Compound  Case  Theory  Remark  log10 of the forward rate constant in s⁻¹ at 200 °C, per site at unit coverages  log10 of the forward rate constant in s⁻¹ at 300 °C, per site at unit coverages  log10 of the forward rate constant in s⁻¹ at 400 °C, per site at unit coverages
silicon-assisted abstraction RuCl2(CO)3* + Si* → RuCl(CO)3* + SiCl* on Ru(0001) precovered with 12.6 Si per nm²  1.59 nm² surface supercell  harmonic transition-state theory on optB88-vdW//rev-vdW-DF2  the same calculation in rev-vdW-DF2 missed its lab check on clean surfaces' barriers; the surface itself rearranges; an adsorbed state may be short-lived; it may split as it lands; the layer has a lower arrangement that the search missed; the barrier may be far too high, as the path may not begin at the reactant's lowest pose; the search may have missed a lower arrangement of the layer; may be too fast, as any rise to the separated fragments isn't counted  3.4  5.0  6.1